r2SCAN gives GaAlS2 (C2/c) a r2SCAN gap without the coupling of 1.93 eV.

r2SCAN predicts that Sr2In3Sn2 (C2/m) has a plasma frequency of 4.27 eV, a rms Fermi velocity of 6.75 ×10⁵ m/s, a resistivity times mean free path of 19.3 ×10⁻¹⁶ Ω m², a lowest plasma frequency of 3.61 eV, a highest plasma frequency of 4.61 eV and a resistivity times mean free path along best axis of 16.4 ×10⁻¹⁶ Ω m².

r²SCAN+rVV10 gives C12H16Cl2CuN8 (C2/c) a nearest neighbours (N–H) of 1.02 Å, a nearest neighbours (C–H) of 1.07 Å, a nearest neighbours (C–N) of 1.33 Å, a nearest neighbours (Cu–N) of 1.98 Å and a nearest neighbours (H–Cl) of 2.25 Å.

r2SCAN predicts that Ba2SnO2Se2 (I4/mmm) has a mean Bader basin volume (Ba) of 24.1 Å³, a mean Bader basin volume (Sn) of 13.0 Å³, a mean Bader basin volume (O) of 14.3 Å³ and a mean Bader basin volume (Se) of 34.2 Å³.